Computed values

| Formula | Case | Method | Remark | S–H bond length [angstrom] | S–W bond length [angstrom] | Vertical offset Δz from the highest non-H atom of the pre-adsorption surface [angstrom] |
|---|---|---|---|---|---|---|
| α-cristobalite SiO2(101) with 4.9 single silanols per nm² | S atom (in Cl3HSW; bonded to H and W) of the adsorbed product of the step O-WCl4* + H2S → O-WCl3(SH)* + HCl (earlier: WCl5 binds at O-H and loses Cl as HCl), coverage 0.61 per nm² | r2SCAN+rVV10 | the product may have lower forms | 1.35 | 2.28 | 2.5 |